YRhPt in Imma, neutral Rh vacancy, 36-atom cell / BEEF-vdW / near-Fermi-level density of states (DOS, window half-width ≈ 0.4 eV): 0.752 states/eV per atom
La2Sb in P4/nmm, neutral La vacancy defect (v(La)) (5-fold site), cell size N_atoms = 24 / hybrid DFT (HSE06) / near-Fermi-level density of states (DOS, window half-width ≈ 0.4 eV): 0.814 states/eV per atom